{"formula": "AbA/CaC/AcA-stacked 3-layer MoS₂", "case": "atomic planes listed from the bottom, A/B/C for anions and a/b/c for cations", "xc": "HSE06 on r2SCAN+rVV10 geometries", "remark": "not checked against measurements", "calculated band gap [eV]": 1.60}
{"formula": "wurtzite AlN with Mg on 16.7% of the cation sites and Ti on 16.7% of the cation sites", "case": "(0001) film at -3% biaxial strain, one quasi-random Al32Mg8Ti8N48 cell", "xc": "HSE06 on r2SCAN+rVV10 geometries", "remark": "this method missed its lab check", "calculated band gap (counting any defect levels) [eV]": 2.61}
{"formula": "lutetium-doped wurtzite AlN (8.33% of cation sites)", "case": "(0001) film, 0% biaxial strain, one Al₄₄Lu₄N₄₈ SQS, lowest-barrier unconstrained switching path found, 48 f.u.", "xc": "HSE06 on r2SCAN+rVV10 geometries", "calculated band gap (at the transition state) [eV]": 4.74}
{"formula": "layered hexagonal AlN co-doped with 25 cat% Zn and 25 cat% Zr, held flat", "case": "fully relaxed, single Al₂₄Zn₁₂Zr₁₂N₄₈ SQS", "xc": "DFT-r2SCAN", "remark": "the same calculation in HSE06 missed its lab check", "calculated band gap (counting any defect levels) [eV]": 1.17}
{"formula": "wurtzite Al0.67Sc0.33N with Ga on 16.7% of the cation sites", "case": "(0001) film at -1% biaxial strain, one quasi-random Al24Sc16Ga8N48 cell, lowest unconstrained path found for polarization reversal in 48 formula units", "xc": "HSE06 on r2SCAN+rVV10 geometries", "calculated band gap (at the transition state) [eV]": 4.37}
{"formula": "Mg/Zr co-doped zinc-blende GaN (16.7% Mg and 16.7% Zr, as fractions of cation sites)", "case": "fully relaxed, single Ga₃₂Mg₈Zr₈N₄₈ SQS", "xc": "DFT (LDA)", "remark": "the same calculation in HSE06 missed its lab check", "calculated band gap (counting any defect levels) [eV]": 2.06}
{"formula": "rock salt-type Al₀.₇₅Sc₀.₂₅N:In (16.7% of cations)", "case": "fully relaxed, single Al₂₈Sc₁₂In₈N₄₈ SQS", "xc": "HSE06 on r2SCAN+rVV10 geometries", "remark": "this method missed its lab check", "calculated band gap (counting any defect levels) [eV]": 3.18}
{"formula": "wurtzite-type AlN containing Si at 18.8% of cation sites and charge-balancing cation vacancies at 6.25% of cation sites", "case": "fully relaxed, single Al₃₆Si₉N₄₈ SQS", "xc": "HSE06 on r2SCAN+rVV10 geometries", "remark": "this method missed its lab check", "calculated band gap (counting any defect levels) [eV]": 4.62}
{"formula": "polar orthorhombic (Pca21) ZrO₂ with Bi on 12.5% of the cation sites and compensating vacancies on 3.12% of the O sites", "case": "fully relaxed, single Zr₂₈Bi₄O₆₂ SQS", "xc": "DFT (LDA)", "remark": "not checked against measurements", "calculated band gap (counting any defect levels) [eV]": 2.38}
{"formula": "La-doped rutile TiO₂ with 2 La replacing Ti and 2 interstitial Li per 8 formula units", "case": "lowest arrangement found, stress-free, space group Ima2", "xc": "DFT-PBEsol", "remark": "not checked against measurements", "calculated band gap [eV]": 2.68}
{"formula": "yttrium-doped wurtzite Ga₀.₇₅Sc₀.₂₅N (4.17% of cation sites)", "case": "zero external stress, single Ga₃₄Sc₁₂Y₂N₄₈ SQS cell, lowest-lying free (unconstrained) switching path found, 48-f.u. cell", "xc": "HSE06 on r2SCAN+rVV10 geometries", "calculated band gap (at the transition state) [eV]": 3.21}
{"formula": "layered Ruddlesden-Popper perovskite Sr₅Ti₄O₁₃", "case": "(001) film at -0.5% biaxial strain, space group Ccce", "xc": "HSE06 on r2SCAN+rVV10 geometries", "remark": "not checked against measurements", "calculated band gap [eV]": 3.41}
{"formula": "polar orthorhombic (Pca21) HfO₂", "case": "(101)-oriented film under 0% epitaxial (biaxial) strain, coherent polarization switching through the tetragonal phase", "xc": "HSE06 on r2SCAN+rVV10 geometries", "calculated band gap (at the transition state) [eV]": 6.44}
{"formula": "α-PbO2-type TiO2 with 1 Bi for Ti and 1 F for O in 8 formula units", "case": "lowest arrangement found, stress-free, space group P1", "xc": "HSE06 on r2SCAN+rVV10 geometries", "remark": "not checked against measurements; the α-PbO2-type cell is partly reconstructed; the α-PbO2-type cell's phonons weren't tested", "calculated band gap [eV]": 3.07}
{"formula": "Gd–Ga co-doped polar o-phase Hf₀.₅Zr₀.₅O₂ (Pca2_1) with Gd on 3.12% and Ga on 3.12% of cation sites, compensated by vacancies on 1.56% of O sites", "case": "cell relaxed to zero stress, single Hf₁₅Zr₁₅GdGaO₆₃ SQS, all units switched together through Pbcm, oxygen penetrating the cation planes", "xc": "HSE06 on r2SCAN+rVV10 geometries", "remark": "4f levels left out", "calculated band gap (at the transition state) [eV]": 4.96}
{"formula": "polar orthorhombic (Pca21) Hf₀.₅Zr₀.₅O₂ with Sc on 6.25% of the cation sites and compensating vacancies on 1.56% of the O sites", "case": "epitaxially strained to the (111) plane of the polar phase at -2% biaxial strain, in its own lowest-energy orientation, single Hf₁₅Zr₁₅Sc₂O₆₃ SQS", "xc": "HSE06 on r2SCAN+rVV10 geometries", "remark": "not checked against measurements", "calculated band gap (counting any defect levels) [eV]": 5.02}
{"formula": "Mg/Si co-substituted wurtzite AlN with cation-site fractions of 16.7% Mg and 16.7% Si", "case": "fully relaxed, single Al₃₂Mg₈Si₈N₄₈ SQS", "xc": "DFT-HSE06", "remark": "this method missed its lab check", "calculated band gap (counting any defect levels) [eV]": 4.31}
{"formula": "ZrO₂:In (12.5 cat%) in the monoclinic P21/c phase with compensating V_O on 3.12% of sites", "case": "fully relaxed, single Zr₂₈In₄O₆₂ SQS", "xc": "DFT-PBEsol", "remark": "not checked against measurements", "calculated band gap (counting any defect levels) [eV]": 3.48}
{"formula": "charge-compensated Pb-doped tetragonal ZrO₂ (P42/nmc) with Pb on 9.38% of cation sites and vacancies on 4.69% of O sites", "case": "fully relaxed, single Zr₂₉Pb₃O₆₁ SQS", "xc": "DFT-HSE06", "remark": "not checked against measurements; the tetragonal cell is distorted, and is tetragonal only on average", "calculated band gap (counting any defect levels) [eV]": 4.28}
{"formula": "polar orthorhombic (Pca21) HfO₂ with Sr on 3.12% of the cation sites and compensating vacancies on 1.56% of the O sites", "case": "(111) film with εxx = εyy = +1% in the film plane, one Hf₃₁SrO₆₃ SQS supercell, homogeneous reversal, former spacer layers carrying the polarization afterwards and former polar layers acting as spacers", "xc": "HSE06 on r2SCAN+rVV10 geometries", "remark": "another path to the same state is lower", "calculated band gap (at the transition state) [eV]": 5.38}
{"formula": "Sc-doped layered hexagonal AlN (8.33% of cation sites, layers held flat)", "case": "lattice-matched in plane to wurtzite (0001), biaxially strained by +2%, one SQS supercell (Al₄₄Sc₄N₄₈)", "xc": "DFT-PBEsol", "remark": "the same calculation in HSE06 missed its lab check", "calculated band gap (counting any defect levels) [eV]": 2.56}
{"formula": "tetragonal ZrO₂ in P42/nmc with La at 6.25% and Gd at 6.25% of the cation sites and O vacancies at 3.12% of the O sites for charge neutrality", "case": "fully relaxed, single Zr₂₈La₂Gd₂O₆₂ SQS", "xc": "HSE06 on r2SCAN+rVV10 geometries", "remark": "not checked against measurements; 4f levels left out", "calculated band gap (counting any defect levels) [eV]": 5.51}
{"formula": "charge-compensated Mg-doped tetragonal Hf₀.₅Zr₀.₅O₂ (P42/nmc) with Mg on 3.12% of cation sites and vacancies on 1.56% of O sites", "case": "epitaxially strained to the (001) plane of the polar phase at -1% biaxial strain, in its own lowest-energy orientation, single Zr₁₆Hf₁₅MgO₆₃ SQS", "xc": "HSE06 on r2SCAN+rVV10 geometries", "remark": "not checked against measurements", "calculated band gap (counting any defect levels) [eV]": 5.74}
{"formula": "monoclinic P21/c ZrO₂ co-doped with La (6.25%) and Nb (6.25%) on the cation sublattice", "case": "epitaxially strained to the (001) plane of the polar phase at 0% biaxial strain, in its own lowest-energy orientation, single Zr₂₈La₂Nb₂O₆₄ SQS", "xc": "DFT (LDA)", "remark": "not checked against measurements", "calculated band gap (counting any defect levels) [eV]": 3.11}